DFT results

α-aluminium oxide, Cl dopant on an O site next to a missing Al atom, charge -1, spin 1/2, about C1 symmetry, nucleus: Al with 6 O at 1.82 to 2.00 Å, 1.88 Å from the atom with the most spin
functional: PBEsol on HSE06 geometries
remark: the isotropic part lacks core polarization
²⁷Al isotropic hyperfine coupling constant: -14.1 MHz
axial part b of the aluminum-27 hyperfine interaction (A∥ = A_iso + 2b): 0.90 MHz

2H-aluminum nitride, C dopant on a N site, charge +1, spin 1, about C1 symmetry, nucleus: Al with 3 N at 1.86 to 1.89 Å and 1 C at 1.97 Å, 1.97 Å from the atom with the most spin
functional: HSE06
remark: the isotropic part lacks core polarization
²⁷Al isotropic hyperfine coupling constant: -22.0 MHz
axial part b of the aluminum-27 hyperfine interaction (A∥ = A_iso + 2b): 1.13 MHz